Simulation summary

Compound & Symmetry & System & Method & Result \\
\hline
CuCdZnTe3 & P-3m1 & - & DFT-PBEsol & heat of formation -0.18 eV atom⁻¹ \\
SrTiF6 & Fm-3m & (100) surface & DFT-r2SCAN & E_vac − E_VBM 9.37 eV \\